{"compound": "reaction SiF2Br(g) + e⁻ → SiF2⁺(g) + Br(g) + 2e⁻", "method": "CCSD(T)//ωB97X-D3(BJ)", "remark": "not checked against measurements", "minimum energy thermochemically required for the reaction at 0 K [eV]": 12.62}
{"compound": "bare Cu(111)", "system": "C atom (bonded to 3 H and C) of intact adsorbed acetic acid, coverage 1.14 per nm²", "method": "r2SCAN ΔSCF on r2SCAN+rVV10 geometries", "remark": "not checked against measurements", "initial-state contribution to the C 1s core-level shift relative to C bonded to 3 H and C in gas-phase AcOH (work function of the adsorbate-free surface added) [eV]": 1.10}
{"compound": "CoP2", "space_group": "P21/c", "method": "RPBE//rev-vdW-DF2", "remark": "not checked against measurements", "ΔGf(200 °C) in the harmonic approximation, relative to solid Co and black P [eV per atom]": -0.481, "ΔGf(300 °C) in the harmonic approximation, relative to solid Co and black P [eV per atom]": -0.474, "ΔGf(400 °C) in the harmonic approximation, relative to solid Co and black P [eV per atom]": -0.467}
{"compound": "Nb in place of one Co atom 3.8 Å below the Si-terminated CoSi2(111) surface", "system": "Nb relaxes off the site", "method": "BEEF-vdW on rescaled rev-vdW-DF2 geometries", "remark": "the same calculation in rev-vdW-DF2 missed its lab check on pure metals; the thin clean slab is slightly more stable with its upper planes slid", "E_f(Nb_Co) vs. solid Nb and FM bulk Co [eV]": 1.90}